β-Si3N4(0001) with 6.0 NH2 and 6.0 NH per nm², surface N atom (bonded to 2 H and Si, and to Al of the adsorbate; donating 2 H bonds to N; level with the adsorbate-free surface's top heavy atom) beside intact adsorbed AlMeCl2, coverage 0.67 per nm² by r2SCAN+rVV10 -> minimum N–H bond length 1.03 Å, maximum N–H bond length 1.04 Å, length of the N–Si bond 1.80 Å, N–Al bond length to the adsorbate 1.95 Å, shortest donated H-bond distance d(H···N) 1.86 Å